Calculated properties

## Ti3VFe4Sb4 in P-43m, double counting: fixed, bands: r2scan, kelvin: 600
r2SCAN+DMFT at 600 K with a fixed double counting, paramagnetic results
band gap of the paramagnetic state from DMFT: 0.0 eV
DMFT long-time local moment along one axis in the paramagnetic state, maximum over sites: 0.82 Bohr magnetons
largest instantaneous local magnetic moment along one axis from DMFT: 1.83 Bohr magnetons

## V3SiC2 in P63/mmc
PBEsol+DMFT at 600 K with a fixed double counting, paramagnetic results
band gap of the paramagnetic state from DMFT: 0.0 eV
mass enhancement m*/m from DFT+DMFT: 1.22
electronic specific heat coefficient γ per formula unit from dynamical mean-field theory: 12.9 mJ/(mol K²)
largest instantaneous local magnetic moment along one axis from DMFT: 1.78 Bohr magnetons
DMFT long-time local moment along one axis in the paramagnetic state, maximum over sites: 0.22 Bohr magnetons

## monoclinic chromium cobalt phosphide (Cr5Co3P4) in Pm, double counting: fixed, bands: r2scan, kelvin: 600
r2SCAN+DMFT at 600 K with a fixed double counting, paramagnetic results
band gap of the paramagnetic state from DMFT: 0.0 eV
long-time local moment from DMFT: 1.96 Bohr magnetons
instantaneous local moment from dynamical mean-field theory: 2.69 Bohr magnetons

## Ti3MnC4 in Cmmm, double counting: fixed, bands: pbesol, kelvin: 600
PBEsol+DMFT at 600 K with a fixed double counting, paramagnetic results
band gap of the paramagnetic state from DMFT: 0.0 eV
DMFT long-time local moment along one axis in the paramagnetic state, maximum over sites: 1.98 Bohr magnetons
largest instantaneous local magnetic moment along one axis from DMFT: 2.56 Bohr magnetons

## rhombohedral FeTi15C15N in R-3m, double counting: fixed, bands: pbesol, kelvin: 600
PBEsol+DMFT at 600 K with a fixed double counting, paramagnetic results
band gap of the paramagnetic state from DMFT: 0.0 eV
mass enhancement m*/m from DFT+DMFT: 1.53
electronic specific heat coefficient γ per formula unit from dynamical mean-field theory: 39.6 mJ/(mol K²)
DMFT long-time local moment along one axis in the paramagnetic state, maximum over sites: 0.98 Bohr magnetons
largest instantaneous local magnetic moment along one axis from DMFT: 1.87 Bohr magnetons

## Y12FeCo4Pb in Immm, double counting: fixed, bands: r2scan, kelvin: 600
r2SCAN+DMFT at 600 K with a fixed double counting, paramagnetic results
band gap of the paramagnetic state from DMFT: 0.0 eV
mass enhancement m*/m from DFT+DMFT: 1.13
electronic specific heat coefficient γ per formula unit from dynamical mean-field theory: 16.2 mJ/(mol K²)
DMFT long-time local moment along one axis in the paramagnetic state, maximum over sites: 0.51 Bohr magnetons
largest instantaneous local magnetic moment along one axis from DMFT: 1.83 Bohr magnetons

## hexagonal FeRu intermetallic in P-6m2, j: 1.0, double counting: fixed, bands: r2scan, kelvin: 600
r2SCAN+DMFT at 600 K with J = 1 eV and a fixed double counting, paramagnetic results
band gap of the paramagnetic state from DMFT: 0.0 eV
DMFT long-time local moment along one axis in the paramagnetic state, maximum over sites: 1.10 Bohr magnetons
largest instantaneous local magnetic moment along one axis from DMFT: 2.27 Bohr magnetons

## orthorhombic TiTaMn6 intermetallic in Pmm2, double counting: fixed, bands: r2scan, kelvin: 600
r2SCAN+DMFT at 600 K with a fixed double counting, paramagnetic results
band gap of the paramagnetic state from DMFT: 0.0 eV
long-time local moment from DMFT: 2.48 Bohr magnetons
instantaneous local moment from dynamical mean-field theory: 3 Bohr magnetons